crystal  symmetry  system  theory  remark  W 4f core-level binding energy shift from the defect-free crystal [eV]
2H-tungsten diselenide  #194  tantalum substituting for tungsten complexed with oxygen substituting for selenium, 2H polytype, at the measured lattice, charge -1, atom: W with 1 O at 2.07 Å and 5 Se at 2.52 to 2.54 Å, 2.1 Å from the defect  HSE06 ΔSCF on r2SCAN geometries  such values missed their lab check, which had only other elements  -0.18